DFT results

Calculations on vacancy-assisted diffusion of substitutional Al on Nb sites in Nb (No. 229) (bcc) with r2SCAN yield a three-dimensional migration energy of 0.82 eV, a peak energy of the highest guest-atom jump of 0.82 eV, a Qd of 3.31 eV, a vacancy formation energy of 2.82 eV and a solute-vacancy binding energy (positive = attractive) of 0.34 eV.

Calculations on Zr migration by the interstitial mechanism in SiC (4H, charge +4) with CCSD(T) embedded in RPA+ (remark: this method missed its lab check) yield a migration barrier in the (0 0 1) plane of 2.01 eV.

With r2SCAN, we obtain for diffusion of interstitial In in BN (zinc-blende, singly positive) (remark: this method missed its lab check) a three-dimensional diffusion barrier of 6.35 eV.

With r2SCAN, we obtain for diffusion of interstitial Br in titanium oxide (TiO₂) (No. 136) (rutile, singly positive) a three-dimensional migration energy of 0.94 eV.

With RPA+ on r²SCAN's orbitals, we obtain for Fe migration by the interstitial mechanism in In2O3 (bixbyite, charge +2, unpaired electrons: 4) (remark: this method missed its lab check) a three-dimensional diffusion barrier of 0.61 eV.

Calculations on diffusion of interstitial H in gallium arsenide (GaAs) (zinc-blende, singly negative) with RPA+ on r²SCAN's orbitals yield a three-dimensional diffusion barrier of 0.98 eV.

With RPA+ on HSE06's orbitals, we obtain for diffusion of interstitial P in hafnium oxide (HfO₂) (polar orthorhombic, net charge +5) (remark: r2SCAN's value in the smaller cell, where this and the later corrections are taken, differs from the larger cell's by 0.23 eV; this method missed its lab check) a migration energy Em parallel to [0 0 1] of 1.48 eV.

Calculations on diffusion of interstitial Fe in gallium nitride (GaN) (wurtzite, doubly positive, unpaired electrons: 4) with HSE06 (remark: this method missed its lab check) yield a migration barrier in the (0 0 1) plane of 0.98 eV.

Calculations on B migration by the interstitial mechanism in InP (F-43m) (zinc-blende, charge +3) with HSE06 (remark: The lowest form's or the saddle's largest moves, in the smaller cell and then in HSE06, add up to over 0.8 Å, so HSE06's value is less sure) yield a three-dimensional migration energy of 1.34 eV.

With RPA+ on HSE06's orbitals, we obtain for Si migration by the vacancy mechanism in GaP (zinc-blende, on Ga's site, paired with a vacancy of Ga, charge -2) (remark: this method missed its lab check) a three-dimensional diffusion barrier of 2.59 eV.

With HSE06, we obtain for Mn migration by the interstitial mechanism in AlN (wurtzite, charge +2, unpaired electrons: 5) (remark: r2SCAN's value in the smaller cell, where this and the later corrections are taken, differs from the larger cell's by 0.20 eV; this method missed its lab check) a migration barrier in the (0 0 1) plane of 1.27 eV.

With RPA+ on r²SCAN's orbitals, we obtain for vacancy-mediated Y self-diffusion in yttrium fluoride (YF₃) (orthorhombic, triply negative) (remark: not checked against measurements) a barrier height for a single migration step of 3.59 Å (shortest jump length) of 2.89 eV.